We ran PBEsol ΔSCF on r2SCAN+rVV10 geometries on a surface Ru atom (bonded to 6 Al and 4 Ru, and to O of the adsorbate; 0.1 Å above the adsorbate-free surface's top heavy atom) beside intact adsorbed N2O on RuAl(110) (clean surface) (coverage 1.00 per nm²) (remark: its lab check passed, but had no case like this; at best metastable, as a reacted form is lower) and found that its core-level Ru 3d5/2 binding-energy shift (relative to the substrate's own line) is 0.35 eV.